Compound	System	Theory	Remark	Result
amorphous In-Ga-Zn oxide (In:Ga:Zn = 1:2:1)	O atom (bonded to 1 In and 2 Ga; 2.78 Å from the defect) at an O vacancy (charge +2; the missing O was bonded to 2 Ga and 1 Zn; nearest metals Zn at 2.2 Å, Ga at 2.3 Å, Ga at 2.3 Å, Ga at 3.0 Å and Ga at 3.2 Å)	r2SCAN	not checked against measurements; a learned potential made the glass; without the cell's charged background, about 0.2 eV higher per unit of positive charge; with the core hole its sign may differ	initial-state O 1s binding-energy shift (relative to its element's mean in the defect-free film) 0.13 eV; initial-state O 1s binding-energy shift (relative to the same atom without the defect) 0.33 eV
otherwise Cl-terminated Si(001)-(2×1)	reaction SiH3CH3(g) → SiH2CH3* + H* (dissociative adsorption) at the two atoms of one dimer (bare Si and bare Si), 2.36 nm² cell	r2SCAN+rVV10	not checked against measurements	adsorption energy before reaction (negative if bound) -0.77 eV; reaction energy (from the separated reactants to the product) -2.51 eV
4-atom Mo cluster on the Ru(0001) surface	unreacted with the surface	PBEsol	the same calculation in r2SCAN+rVV10 missed its lab check	energy of the heaped or upright form less the flat-lying form 1.08 eV
amorphous indium gallium oxide with an atomic In:Ga ratio of 3:1	O atom (bonded to 3 In and 1 Ga at 1.91 to 2.36 Å), defect-free, quenched sample 1	HSE06 on r2SCAN geometries	such values missed their lab check; a learned potential made the glass	quadrupole coupling C_Q of ¹⁷O 3.83 MHz
Si-Si bond scission by HF₂⁻(aq) across the Si(OH)-Si dimer of the H-passivated Si9 cage cut from Si(100) to model silicon	3 further explicit waters, etchant at 1 mol/L, associative path	ωB97M-V/SMD//B3LYP-D4	this method missed its lab check	Gibbs energy of the reactant complex relative to the separated reactants (25 °C) 15.4 kJ/mol; Gibbs energy of the first transition state relative to the separated reactants (Si-F forms and 2 H transfers, 25 °C) 49.8 kJ/mol; Gibbs energy of the first intermediate relative to the separated reactants (adduct, 25 °C) 33.9 kJ/mol; Gibbs energy of the second transition state relative to the separated reactants (Si-Si breaks, 25 °C) 39.4 kJ/mol; Gibbs energy of the second intermediate relative to the separated reactants (with the bond broken and a new group on the center, 25 °C) 29.9 kJ/mol; Gibbs energy of the third transition state relative to the separated reactants (H transfer, 25 °C) 42.5 kJ/mol
amorphous indium gallium oxide (1:1 In:Ga) with one O replaced by N	-	HISS	a learned potential made the glass; not checked against measurements, and a related check on crystals missed; a single hole may be bound too weakly	standard deviation over sites of the transition level (+1/0) 0.64 eV; standard deviation over sites of the transition level (0/-1) 0.38 eV; standard deviation over sites of the transition level above valence band (+1/0) 0.67 eV; standard deviation over sites of the transition level above valence band (0/-1) 0.37 eV
fluorinated α-Al₂O₃(0001) with 15.3 F/nm²	top Al atom (originally bonded to 3 O and 3 F) carrying 2 NMe2 (the surface has 2 F fewer), 1.37 nm² cell	r2SCAN+rVV10	a state may be metastable	Bader charge of the Al atom 2.55 e; total Bader charge of the ligands -1.59 e; outward displacement of the Al atom 1.87 Å; length of the Al atom's shortest bond to the surface 1.74 Å; number of the Al atom's remaining bonds to the surface 2
gas-phase dissociative electron attachment e⁻ + TeH(OMe) → TeH + OCH3⁻	-	PBE0-D3(BJ)//ωB97X-D3(BJ)	not checked against measurements	thermochemical threshold energy at 0 K 0.48 eV